First-principles data

Task: estimate the PBEsol result for LaRu2GeSi in I4mm, no. 107 ((001) biaxial strain, ε = +0.75%).
Answer: average volume per atom 18.0 Å³/atom